Calculated properties

Crystal & Case & Functional & Remark & Shortest edge of the pseudocubic cell [Å] & Middle edge of the pseudocubic cell [Å] & Longest edge of the pseudocubic cell [Å] \\
\hline
antipolar Pbca-ZrO₂ with 3.12% of the host cations replaced by silicon and 3.12% by cerium & cell and ions relaxed to zero stress, single Zr₃₀SiCeO₆₄ SQS cell & r2SCAN+rVV10 & not checked against measurements & 5.035 & 5.096 & 5.251 \\
tetragonal (P42/nmc) Hf₀.₇₅Zr₀.₂₅O₂ doped with 3.12 at.% Ti (cation basis) & cell and ions relaxed to zero stress, single Hf₂₃Zr₈TiO₆₄ SQS cell & r2SCAN meta-GGA & not checked against measurements & 5.062 & 5.063 & 5.210 \\
antipolar orthorhombic (Pbca) Hf0.75Zr0.25O2 with Ga on 6.25% of the cation sites and compensating vacancies on 1.56% of the O sites & stress-free, one quasi-random Hf23Zr7Ga2O63 cell & r2SCAN+rVV10 & not checked against measurements & 4.992 & 5.055 & 5.209 \\
P42/nmc tetragonal HfO₂ containing 6.25% yttrium and 3.12% molybdenum on the metal sites & cell and ions relaxed to zero stress, single Hf₂₉Y₂MoO₆₄ SQS cell & DFT (PBEsol) & not checked against measurements; the tetragonal cell has distorted in this method & 5.084 & 5.095 & 5.139 \\